LiTb16P15 in Im-3m, (310) surface by r2SCAN meta-GGA -> γ_surf 1.02 J/m2
stannite-type silver zinc tin sulfide, (1 1 2) face by r2SCAN+rVV10 -> γ_surf 0.64 J/m2